Computed values

Within HSE06, Mg2ZnNiO4 (Cmmm) (remark: not the ground state) is found to have a mean separation ⟨d⟩ between zinc and its 6 closest neighbors of 2.118 Å. ZnCd₄S₃Se₂ (Immm, No. 71) was studied in r2SCAN, where its mean separation ⟨d⟩ between zinc and its 6 closest neighbors equals 2.639 Å. Within r2SCAN, ZnCdAs8 (P-1) is found to have a mean separation ⟨d⟩ between zinc and its 6 closest neighbors of 2.741 Å. MgZnAgF₅ (Cmc2₁, No. 36) was studied in HSE06, where its mean separation ⟨d⟩ between zinc and its 6 closest neighbors equals 2.059 Å.